Calculations on an In atom (bonded to 6 O; 3.58 Å from the defect) at interstitial H (charge -1; as a hydroxyl; nearest metals In at 2.5 Å, In at 2.6 Å, In at 2.8 Å, In at 2.9 Å and In at 3.3 Å) in In2O3 in the amorphous phase with LAK on r2SCAN geometries (remark: such values missed their lab check, which had only other elements; a learned potential made the glass; it may ionize in a larger cell; metals trap two of the electrons, and in HSE06 such forms are almost never as stable as charge +1) yield a quadrupole coupling constant C_Q of ¹¹⁵In of 84 MHz.

With LAK on r2SCAN geometries, we obtain for an In atom (neighbours O at 2.11, 2.14, 2.16, 2.21, 2.28 and 2.44 Å; nearest metal Ga at 3.15 Å; 3.12 Å from the defect) at interstitial H (charge +1; as a hydroxyl; nearest metals Zn at 2.2 Å, In at 2.4 Å, In at 2.6 Å, Ga at 2.6 Å and In at 2.9 Å) in In-Ga-Zn oxide (amorphous, 3:1:1 metal atomic ratio) (remark: such values missed their lab check, which had only other elements; a learned potential made the glass) a quadrupole coupling constant C_Q of ¹¹⁵In of -218 MHz and a quadrupolar asymmetry parameter η_Q of 0.57.

With r2SCAN, we obtain for an In atom (bonded to 5 O; 3.02 Å from the defect) at interstitial H (charge +1; as a hydroxyl; nearest metals Zn at 2.5 Å, Zn at 2.5 Å, In at 2.7 Å, In at 3.0 Å and In at 3.0 Å) in amorphous In-Zn oxide (In:Zn = 1:1) (remark: such values missed their lab check, which had only other elements; a learned potential made the glass) a quadrupole coupling constant C_Q of ¹¹⁵In of 153 MHz and a quadrupolar asymmetry parameter η_Q of 0.69.

With HSE06 on r2SCAN geometries, we obtain for an In atom (bonded to 5 O and 1 H; to 6 O without the defect; 2.08 Å from the defect) at an O vacancy with one H 2.5 Å away (charge -1; as H on metal; the missing O was bonded to 3 In; the metals nearest to the vacant site are In at 1.9 Å, In at 2.2 Å, In at 2.4 Å, In at 2.5 Å and Ga at 3.6 Å) in amorphous In-Ga-Zn oxide (In:Ga:Zn = 5:1:6) (remark: such values missed their lab check, which had only other elements; a learned potential made the glass; it may ionize in a larger cell; metals trap two of the electrons, and in HSE06 such forms are almost never as stable as charge +1; includes a lasting rearrangement of the glass) a quadrupole coupling constant C_Q of ¹¹⁵In of 260 MHz.

Calculations on an In atom (bonded to 7 O; to 6 O without the defect; 3.66 Å from the defect) at interstitial H (charge -1; as a hydroxyl; nearest metals Ga at 2.5 Å, In at 2.7 Å, In at 2.8 Å, In at 3.0 Å and In at 3.1 Å) in non-crystalline In-Ga oxide of metal composition In:Ga = 2:1 with r2SCAN (remark: such values missed their lab check, which had only other elements; a learned potential made the glass; it may ionize in a larger cell; metals trap two of the electrons, and in HSE06 such forms are almost never as stable as charge +1; includes a lasting rearrangement of the glass) yield a quadrupole coupling constant C_Q of ¹¹⁵In of 156 MHz and a quadrupolar asymmetry parameter η_Q of 0.74.

With HSE06 on r2SCAN geometries, we obtain for an In atom (bonded to 5 O at 2.06 to 2.40 Å) in amorphous In-Ga-Zn oxide (In:Ga:Zn = 3:2:1) (defect-free, quenched sample 6) (remark: such values missed their lab check, which had only other elements; a learned potential made the glass) a quadrupole coupling constant C_Q of ¹¹⁵In of 145 MHz.

With HSE06 on r2SCAN geometries, we obtain for an In atom (bonded to 5 O; 3.91 Å from the defect) at an O vacancy holding two H (charge 0; as two H on metals; the missing O was bonded to 3 In and 1 Zn; nearest metals In at 2.2 Å, Zn at 2.2 Å, In at 2.3 Å, In at 2.5 Å and Ga at 3.2 Å) in In-Ga-Zn oxide (amorphous, 4:1:1 metal atomic ratio) (remark: such values missed their lab check, which had only other elements; a learned potential made the glass) a quadrupole coupling constant C_Q of ¹¹⁵In of 174 MHz.

Calculations on an In atom (bonded to 6 O; to 5 O without the defect; 3.49 Å from the defect) at interstitial H (charge -1; as a hydroxyl; nearest metals Zn at 2.3 Å, Zn at 2.5 Å, Zn at 2.5 Å, Zn at 2.6 Å and Zn at 2.9 Å) in In-Ga-Zn oxide (amorphous, 1:1:4 metal atomic ratio) with r2SCAN (remark: such values missed their lab check, which had only other elements; a learned potential made the glass; metals trap two of the electrons, and in HSE06 such forms are almost never as stable as charge +1; includes a lasting rearrangement of the glass) yield a quadrupole coupling constant C_Q of ¹¹⁵In of 79 MHz and a quadrupolar asymmetry parameter η_Q of 0.57.